Calculated properties

1. In2GaN3 (space group P61), (11-20) surface: r2SCAN ionization energy 5.4 eV
2. K6Rb8Si4Te3F24(0001) surface (space group No. 166): r2SCAN ionization energy 3.2 eV
3. Ru2Ba5O9I2(0001) surface (space group No. 194): r2SCAN ionization energy 5.4 eV
4. Co2Ni6O9(2-1-12) surface (space group No. 162): r2SCAN ionization energy 4.9 eV
5. Zr2HfO6(3 1 -1) surface (space group No. 14): r2SCAN ionization energy 6.7 eV
6. Ta2Sc3S10(0 0 1) surface (space group No. 12): r²SCAN+D4 ionization energy 6.4 eV
7. MgSrB2O5(0 1 0) surface (space group No. 14): r2SCAN ionization energy 6.0 eV
8. Ta2LaCsO7(1 0 0) surface (space group No. 26): r2SCAN ionization energy 4.6 eV
9. Ga3Sr3Ge2SbO14(10-10) surface (space group No. 150): r2SCAN ionization energy 6.2 eV
10. RbGeON(1 1 0) surface (space group No. 46): r2SCAN ionization energy 3.2 eV
11. MoSiO5(0 1 0) surface (space group No. 13): r²SCAN+U+rVV10 ionization energy 8.1 eV
12. magnesium tungsten oxide(1 0 0) surface (space group No. 2): r2SCAN ionization energy 7.8 eV